Task: estimate the Boltzmann transport with scattering in proportion to the density of states (r2SCAN's bands fitted to HSE06's, with spin-orbit coupling) result for stannite CuZn2InSe4 (temperature: 600, bands: hse06, doping: 21).
Answer: Seebeck coefficient with 10²¹ holes per cm³ at 600 K, with scattering in proportion to the density of states 48 μV/K

Task: estimate the HSE06 hybrid DFT result for monoclinic Ag3HgI3 (C2/m).
Answer: calculated band gap 2.19 eV

Task: estimate the HSE06 hybrid DFT result for rhombohedral HgGaSbTe (R3m).
Answer: net magnetic moment 0.00 μB/atom

Task: estimate the r2SCAN meta-GGA result for a (1 0 2)-oriented surface of orthorhombic GaAlI4 (Pnna).
Answer: surface energy 0.04 J/m2

Task: estimate the a photodiode's simulation (drift-diffusion, with HSE06's gap and AMSET on r2SCAN's bands) result for monoclinic Mg3CdO4 (Cm).
Answer: photodiode bandwidth 6.28 GHz, bandwidth-efficiency product 6.28 GHz, saturation current density 245.8 A/cm² and quantum efficiency at 248 nm 100 %

Task: estimate the r2SCAN meta-GGA result for tetragonal Ba4Hf3O10 (I4/mmm).
Answer: net magnetic moment 0.00 μB/atom

Q: What does r2SCAN+rVV10 give for tetragonal Ba5Sb2O2 (P4/mmm)?
A: The volume is 33.1 Å³/atom.

Q: What does r2SCAN+rVV10 give for monoclinic CoPd3Bi8 (P2/m)?
A: The shear modulus is 25 GPa and the Young's modulus is 69 GPa.

Q: What does r2SCAN+DMFT at 600 K, paramagnetic give for MnGa2Se4 (I-4) (double counting: following, kelvin: 600)?
A: The paramagnet's largest lasting local moment along one axis by DMFT is 4.79 μB and the largest instantaneous local moment along one axis by DMFT is 4.81 μB.

Q: What does r2SCAN with independent particles and G0W0's gap give for orthorhombic Na5AsSe4Br2 (Amm2) (gap: G0W0, wavelength: 589, thickness: 500)?
A: The spread of the onset of absorption between polarisations is 0.39 eV, the absorption coefficient at 589 nm is 0.00 per μm, the limiting solar efficiency of a film 500 nm thick is 1.2 %, the electronic permittivity by independent particles is 3.59 and the Abbe number is 19.1.

Q: What does r2SCAN meta-GGA give for monoclinic Ca2Fe2N3 (C2/m)?
A: The volume is 13.2 Å³/atom.

Q: What does DFT (PBEsol) give for a (01-12)-oriented surface of rhombohedral Hf3O (R-3c)?
A: The surface energy is 2.26 J/m2.